crystal & space group & system & method & result \\
\hline
Ga2SnTe & I-42d & - & HSEsol & mean atomic volume 29 Å³ per atom \\
GeSb2Te4 & R3m & - & HSE06+D3 & total magnetic moment per atom 0.0 Bohr magnetons per atom \\
ordered Ge0.75Si0.25Te & R3m & - & r2SCAN+rVV10 & total magnetic moment per atom 0.0 Bohr magnetons per atom \\
Cs12Rb & Im-3 & - & r2SCAN & mean atomic volume 123 Å³ per atom \\
MgZnSn2As4 & I-4 & - & r2SCAN+rVV10 & compression modulus 60 GPa \\
Ca2V2O7 & P-1 & - & r2SCAN & static k value 11 \\
LaRh2Si2 & I4/mmm & - & anisotropic Eliashberg theory in r2SCAN & superconducting transition temperature from anisotropic Eliashberg theory with the r2SCAN functional 1.1 K \\
Nb2Sn & I4/mmm & - & the bands' velocities (r2SCAN, with PBEsol's spin-orbit correction) & Drude plasma frequency from r2SCAN, SOC-corrected where applicable 3.94 eV \\
Zr3SnO8 & P1 & - & HSE06 & calculated min. direct gap 5.14 eV \\
(10-1) Y4Pd2InGe4 surface & C2/m & - & r2SCAN & E_vac − E_F 2.7 eV \\
Cu2ZnGa & Fm-3m & - & r2SCAN & density ρ 8.55 g cm⁻³; formation energy with respect to competing phases 39 meV per atom; atomisation energy per atom 3.11 eV per atom; electronic density of states at the Fermi level N(E_F) 0.18 per eV per atom \\
CuTiPS5 & P-1 & start: r²SCAN & GW (G0W0@r2SCAN) & calculated band-gap energy 1.6 eV \\
Cd4Ge2O7(O3) & Imm2 & temperature: 300 & HSE06 & maximum directional lattice thermal conductivity κ_lat at T = 300 K (BTE with HSE06 force constants) 2.79 W/(m·K); direction-averaged LTC in the isotopically pure limit at 300 K (phonon BTE at the HSE06 level) 2.58 W/(m·K); four-phonon scattering fraction for heat-carrying phonons at 300 K (BTE, HSE06) 23.0 %; mean free path above which phonons carry half of the heat at 300 K (Boltzmann transport, HSE06) 53.0 nm; lattice thermal conductivity along the a axis at 300 K from the Boltzmann transport equation with HSE06 2.54 W/(m·K); BTE-calculated LTC along the b axis at 300 K using HSE06 2.37 W/(m·K) \\
Na4Cu3FeO8 & P-1 & - & r2SCAN+U & ΔH_f -1.3 eV per atom \\
KPb & I41/acd & - & r2SCAN & ΔH_f -0.4 eV per atom \\
CdAlSbTe & R3m & - & HSE06 & calculated min. direct gap 1.78 eV \\